DFT results

TlAgZn$_2$O$_4$ (I-42m, no. 121)
functional: r2SCAN meta-GGA
E$_f$: -0.98 eV per atom

TlYO3 (Ibca)
functional: r2SCAN meta-GGA
E$_f$: -2.29 eV per atom

ordered MgSe$_{0.75}$S$_{0.25}$ (P-43m, no. 215)
functional: r2SCAN meta-GGA
E$_f$: -1.51 eV per atom

Cs$_3$Cu$_2$NbTe$_4$I$_2$ (I-42m, no. 121)
functional: r2SCAN meta-GGA
E$_f$: -0.89 eV per atom

Pt2ThSe4 (Cmmm)
functional: r2SCAN+rVV10
E$_f$: -0.85 eV per atom

BaCu$_2$ (P6/mmm, no. 191)
functional: r2SCAN meta-GGA
E$_f$: 0.01 eV per atom

Ta2As (Pnnm)
functional: r2SCAN+rVV10
E$_f$: -0.50 eV per atom

ZnH$_2$ (Cmce, no. 64)
functional: rev-vdW-DF2
E$_f$: 0.29 eV per atom

NaAuS (C2/m)
functional: r2SCAN meta-GGA
E$_f$: -0.76 eV per atom

PrAgO$_2$ (R-3m, no. 166)
functional: r2SCAN+rVV10
E$_f$: -2.28 eV per atom

Na$_4$Ba$_5$Pb$_2$Sb$_4$ (P-3m1, no. 164)
functional: optB86b-vdW
E$_f$: -0.80 eV per atom

Li5Mg5Ga2 (C2/m)
functional: r2SCAN meta-GGA
E$_f$: -0.14 eV per atom